Simulation summary

We ran HSEsol on a neutral niobium antisite on the yttrium site (Nb(Y)) in YNbO4 (P2/c) (supercell size: 24 atoms) and found that its theoretical largest E_g near the Fermi energy is 2.662 eV, its theoretical highest occupied to lowest unoccupied eigenvalue gap is 1.356 eV, its cell spin magnetic moment is 2 μ_B and its highest spin moment of any atom is 0.615 μ_B. When undoped YNbO4 (C2/c) is measured, the optical gap is 4.3 eV (luminescence excitation spectrum).

When a neutral Se vacancy in TlCuMnSe2 (I-4m2) (25-atom cell) is calculated with HSE (remark: not the ground state), the theoretical largest E_g near the Fermi energy is 0.977 eV, the theoretical highest occupied to lowest unoccupied eigenvalue gap is 0.977 eV, the cell spin magnetic moment is 25 μ_B and the highest spin moment of any atom is 4.485 μ_B.

When CaAl2B2O7 (R32) is calculated with HISS, the theoretical largest E_g near the Fermi energy is 7.473 eV and the theoretical highest occupied to lowest unoccupied eigenvalue gap is 7.473 eV.

When a neutral interstitial copper atom (Cu(i)) in YGaAl6N8 (P-42m) (supercell size: 32 atoms) is calculated with B1WC, the theoretical largest E_g near the Fermi energy is 3.343 eV and the theoretical highest occupied to lowest unoccupied eigenvalue gap is 0.000 eV.

We ran DD-RSH-CAM on a neutral gallium-site vacancy (V(Ga)) (next to 1 Ga, 2 S and 1 Se) in In2Ga2SSe3 (Pm) (supercell size: 32 atoms) (remark: doubtful: the moment doesn't fit the electron count, so bands are partly filled on this k-mesh) and found that its theoretical largest E_g near the Fermi energy is 0.953 eV, its theoretical highest occupied to lowest unoccupied eigenvalue gap is 0.000 eV, its cell spin magnetic moment is 0.750 μ_B and its highest spin moment of any atom is 0.135 μ_B.

When a neutral yttrium-site vacancy (V(Y)) in Ca3Y3AgS8 (R-3m) (supercell size: 30 atoms) is calculated with HSE, the theoretical largest E_g near the Fermi energy is 0.890 eV, the theoretical highest occupied to lowest unoccupied eigenvalue gap is 0.890 eV, the cell spin magnetic moment is 1 μ_B and the highest spin moment of any atom is 0.258 μ_B.

We ran GGA-PBEsol on a neutral Cs vacancy in CsAgZrF6 (P312) (54-atom cell) and found that its theoretical largest E_g near the Fermi energy is 3.615 eV and its theoretical highest occupied to lowest unoccupied eigenvalue gap is 0.000 eV.

When a neutral gallium antisite on the phosphorus site (Ga(P)) (next to 1 Ga and 3 In) in InGa2P3 (Pmn21) (supercell size: 24 atoms) is calculated with HSE (remark: doubtful: the moment doesn't fit the electron count, so bands are partly filled on this k-mesh), the theoretical largest E_g near the Fermi energy is 0.220 eV, the theoretical highest occupied to lowest unoccupied eigenvalue gap is 0.000 eV, the cell spin magnetic moment is 1 μ_B and the highest spin moment of any atom is 0.145 μ_B.

We ran SG4 on a neutral sulfur-site vacancy (V(S)) (site 5 of 6) in Cd2Zn5S6Se (R3m) (supercell size: 42 atoms) and found that its theoretical largest E_g near the Fermi energy is 0.434 eV and its theoretical highest occupied to lowest unoccupied eigenvalue gap is 0.434 eV.

We ran GGA-PBEsol on magnesium incorporated on the tin sublattice (Mg(Sn)) in CdSnP2 chalcopyrite (sublattice concentration 1/8) and found that its theoretical largest E_g near the Fermi energy is 0.495 eV and its theoretical highest occupied to lowest unoccupied eigenvalue gap is 0.000 eV. As measured, undoped CdSnP2 (chalcopyrite, I-42d) has a band gap of 1.17 eV.

When Br substituting for O (6-fold site) in Sr6HfO8 (Fm-3m) (6.25% Br) is calculated with HSE, the theoretical largest E_g near the Fermi energy is 4.762 eV and the theoretical highest occupied to lowest unoccupied eigenvalue gap is 0.000 eV.

We ran LDA on ZrS2 (C2/m) and found that its theoretical largest E_g near the Fermi energy is 0.879 eV and its theoretical highest occupied to lowest unoccupied eigenvalue gap is 0.879 eV. Experiment gives ZrS2 (P-3m1) a band gap of 1.68 eV (n-type).